Simulation summary

When MnTaWO6 [P4_2nm] is calculated with DFT (r2SCAN), the T_N is 159 K, the mean-field critical temperature is 256 K, the paramagnetic Curie temperature θ_p is -43 K, the magnon energy bandwidth is 153 meV, the maximum magnon propagation speed is 8.5 km s⁻¹ and the spin-wave velocity along the slowest direction is 6.1 km s⁻¹.

We ran r2SCAN+rVV10 on SrCd2Sb2 [P-3m1] and found that its Cd–Sb nearest-neighbor distance is 2.88 angstrom and its Sr–Sb nearest-neighbor distance is 3.36 angstrom.